Calculated properties

Task: estimate the r2SCAN result for rhombohedral Ba3GeO5 (R3m).
Answer: ΔEf -2.7 eV atom⁻¹